DFT results

We ran PBEsol+SOC on SrFe2Sb2 (P-3m1) and found that its electronic density of states near the Fermi level (within about 0.2 eV) is 0.642 states/eV per atom, its maximum spin magnetic moment on a single atom is 2.380 μB and its max. abs. orbital moment on a single atom is 0.087 μB. When Ca2CdZn2Te5 (I-4m2, tetragonal) is calculated with HSE06, the lowest zone-centre optic mode frequency (negative when imaginary) is 12.91 1/cm.